Calculated properties

anisotropic Eliashberg theory in PBEsol predicts that hexagonal AlSc3Li3Ge2 (No. 189) has a superconducting temperature by anisotropic Eliashberg theory of 0.0 K. anisotropic Eliashberg theory in PBEsol predicts that LiMgRhSn (F-43m) has a superconducting temperature by anisotropic Eliashberg theory of 0.0 K. anisotropic Eliashberg theory in PBEsol gives L12 Pd3La a superconducting temperature by anisotropic Eliashberg theory of 0.0 K. anisotropic Eliashberg theory in PBEsol predicts that cubic Al2IrLi (No. 225) has a superconducting temperature by anisotropic Eliashberg theory of 0.6 K. anisotropic Eliashberg theory in PBEsol gives LaRhGe2 (Cmcm) a superconducting temperature by anisotropic Eliashberg theory of 1.5 K. anisotropic Eliashberg theory in PBEsol predicts that orthorhombic LaBN (No. 63) has a superconducting temperature by anisotropic Eliashberg theory of 5.9 K. anisotropic Eliashberg theory in PBEsol gives K2Be3As3 (P-62m) a superconducting temperature by anisotropic Eliashberg theory of 6.8 K. anisotropic Eliashberg theory in PBEsol predicts that tetragonal Rh2SrAs2 (No. 139) has a superconducting temperature by anisotropic Eliashberg theory of 2.5 K. anisotropic Eliashberg theory in PBEsol predicts that rock-salt LaO (No. 225) has a superconducting temperature by anisotropic Eliashberg theory of 2.8 K. anisotropic Eliashberg theory in PBEsol predicts that cubic AlGaCu (No. 216) has a superconducting temperature by anisotropic Eliashberg theory of 0.0 K. anisotropic Eliashberg theory in PBEsol predicts that cubic RuLu (No. 221) has a superconducting temperature by anisotropic Eliashberg theory of 0.4 K. anisotropic Eliashberg theory in PBEsol gives PbThSe (P4/nmm) a superconducting temperature by anisotropic Eliashberg theory of 0.0 K. anisotropic Eliashberg theory in PBEsol gives tetragonal Pt3SrP (No. 99) a superconducting temperature by anisotropic Eliashberg theory of 6.4 K. Experiment gives Pt3SrP (P4/nmm) a superconducting temperature of 8.5 K (single crystal, electrical resistivity). anisotropic Eliashberg theory in PBEsol predicts that tetragonal RhZr2H2 (No. 139) has a superconducting temperature by anisotropic Eliashberg theory of 3.8 K. anisotropic Eliashberg theory in PBEsol gives RhPt4SnP (P4/mmm) a superconducting temperature by anisotropic Eliashberg theory of 0.0 K. anisotropic Eliashberg theory in PBEsol gives orthorhombic Tl2K (No. 74) a superconducting temperature by anisotropic Eliashberg theory of 2.9 K.